DFT results

With transition-state theory on r2SCAN+rVV10, we obtain for the reaction O-H* + Hf(NMe2)4 → O-Hf(NMe2)3* + HNMe2 (Hf(NMe2)4 = tetrakis(dimethylamido)hafnium) at a full inhibitor layer of 2,2,6,6-tetramethyl-3,5-heptanedione (enol) (bound by Hthd + OH* → C11H19O2* + H2O; 1.4 per nm²), less one molecule per cell, on amorphous SiO2 with 4.1 OH per nm² (1.45 nm² cell, gas at 10 Pa) (remark: not checked against measurements; from a constrained structure, not a true saddle; one patch of a glass that a learned potential made; other bonds change too; the slab has a lower form; with estimated vibrations) a log₁₀ of the net reaction rate per surface site (s⁻¹) at 150 °C, side reactions ignored of 4.1, a log₁₀ of the net reaction rate per surface site (s⁻¹) at 250 °C, side reactions ignored of 3.7 and a log₁₀ of the net reaction rate per surface site (s⁻¹) at 350 °C, side reactions ignored of 2.4.